First-principles data

Compound, Symmetry, Functional, Remark, Energy of mixing from RhAu2Zn3 and RhCd2Zn3 in the P4/mmm structure [meV/atom]
tetragonal Zn6AuCd3Rh2, I4mm, HSE06, doubtful: the cell and its end members may not have kept one structure, -12.98
tetragonal Zn3AuCdRh, I4/mmm, rev-vdW-DF2, doubtful: it includes the strain energy of another functional's geometry, -17.08